Calculated properties

Task: estimate the PET-OMAD-S+D3(BJ) (machine-learned potential) result for orthorhombic Be2Hg2STe3 (No. 25) (-3% biaxial strain in the (001) plane, other dimensions held).
Answer: strain energy Es 18.11 meV per atom and avg. in-plane stress (+ = tension) -4.213 GPa